First-principles data

* LaBiO3 (P21/c), neutral O interstitial, 40-atom cell, from the pure elements: HSE06 (remark: doubtful: it includes the strain energy of another functional's geometry) E_form 0.5 eV
* VPt2S4Te2 (P-1), neutral antisite Te on the vanadium sublattice, 36-atom host supercell, chemical potentials taken from the elemental phases: HSE06+D3(BJ) (remark: doubtful: it includes the strain energy of another functional's geometry) E_form 2.1 eV
* Mg14MnGa intermetallic (P-6m2), neutral antisite Mn on the Mg sublattice (next to 12 Mg), 48-atom host supercell, chemical potentials taken from the elemental phases: PBEsol E_form 0.9 eV
* ScV2B6 (scandium vanadium boride) (P6/mmm), neutral antisite Sc on the vanadium sublattice, 27-atom host supercell, chemical potentials taken from the elemental phases: r²SCAN E_form -0.4 eV
* HfZrCr4 intermetallic (F-43m), neutral antisite Zr on the Hf sublattice, 24-atom host supercell, chemical potentials taken from the elemental phases: r²SCAN E_form 0.2 eV
* WVS2Se2 (P1), neutral vacant Se site (site 2 of 4), 24-atom host supercell, chemical potentials taken from the elemental phases: r2SCAN+SOC (remark: doubtful: it includes the strain energy of another functional's geometry) E_form 2.5 eV
* CuAuSn (F-43m), neutral Sn-on-Au antisite, 24-atom cell, from the pure elements: PET-OMat-S (machine-learned potential) E_form 0.1 eV
* Ti5AlSb2 (titanium aluminum antimonide) (C2/c), neutral antisite Ti on the Al sublattice, 32-atom host supercell, chemical potentials taken from the elemental phases: PET-MAD-S 1.6 (machine-learned potential) E_form 1.8 eV
* Sc9HfAl2 (P4/mmm), neutral Al vacancy, 24-atom cell, from the pure elements: r²SCAN E_form 3.5 eV
* ScZr4 intermetallic (C2/m), neutral antisite Sc on the Zr sublattice, Sc-rich limit, 30-atom supercell: PBEsol E_form 0.0 eV
* Ti4MnSe8 (I-4m2), neutral Ti vacancy, 26-atom cell, from the pure elements: r²SCAN E_form 3.7 eV
* Sc5ZrP6 (scandium zirconium phosphide) (C2/m), neutral antisite Sc on the P sublattice (site 2 of 2), 36-atom host supercell, chemical potentials taken from the elemental phases: r2SCAN+SOC (remark: doubtful: it includes the strain energy of another functional's geometry) E_form 5.8 eV
* Rh4Co intermetallic (I4/m), neutral antisite Co on the Rh sublattice, Co-rich limit, 30-atom supercell: BEEF-vdW (remark: doubtful: it includes the strain energy of another functional's geometry) E_form 0.0 eV
* MgZr3 (Pmmn), neutral Mg vacancy, 32-atom cell, Mg-rich: PBEsol E_form 2.5 eV
* Zr7C2N5 (C2/m), neutral vacant Zr site (site 4 of 4), 42-atom host supercell, chemical potentials taken from the elemental phases: SevenNet-l3i5 (machine-learned potential) E_form 6.6 eV
* Ga4P3Sb (R3m), neutral antisite Ga on the P sublattice (site 2 of 3), 32-atom host supercell, chemical potentials taken from the elemental phases: PET-OMat-S (machine-learned potential) E_form 2.0 eV